Simulation summary

With r²SCAN, we obtain for amorphous Hf26.1Al14.7O29.6N29.6 (remark: a learned potential made the glass) a static dielectric constant ε_0 of 18.9.
With r²SCAN, we obtain for amorphous Hf18.3Al14.1Ta2.8O64.8 (remark: a learned potential made the glass) a static dielectric constant ε_0 of 16.3.
Calculations on amorphous Ti14.8La12.6Al9.6O63 with r²SCAN (remark: a learned potential made the glass) yield a static dielectric constant ε_0 of 19.6.
Calculations on amorphous Si17.2La11.7P5.5O65.6 with r²SCAN (remark: a learned potential made the glass) yield a static dielectric constant ε_0 of 10.5.
With r²SCAN, we obtain for amorphous gallium-germanium-selenium (12 at.% Ga, 25 at.% Ge and 63 at.% Se) (remark: a learned potential made the glass) a static dielectric constant ε_0 of 10.1.
Calculations on amorphous germanium-arsenic-selenium (11 at.% Ge, 23 at.% As and 66 at.% Se) with r²SCAN (remark: a learned potential made the glass) yield a static dielectric constant ε_0 of 10.7.
Calculations on amorphous Zr25.3Hf4.6Ta3O67.2 with r²SCAN (remark: a learned potential made the glass) yield a static dielectric constant ε_0 of 23.4.
Calculations on amorphous (La0.58Al0.42)2O3 with r²SCAN (remark: a learned potential made the glass) yield a static dielectric constant ε_0 of 18.8.
Calculations on amorphous Si70B24Ti6 oxide with r²SCAN (remark: a learned potential made the glass) yield a static dielectric constant ε_0 of 3.90.
With r²SCAN, we obtain for amorphous B18.7Si9.2P7.4O64.8 (remark: a learned potential made the glass) a static dielectric constant ε_0 of 4.00.
Calculations on amorphous Si58Al33Ca9 oxide with r²SCAN (remark: a learned potential made the glass) yield a static dielectric constant ε_0 of 5.88.
Calculations on amorphous yttrium lanthanum hafnium oxide (Y0.37La0.36Hf0.27O1.635) with r²SCAN (remark: a learned potential made the glass) yield a static dielectric constant ε_0 of 22.2.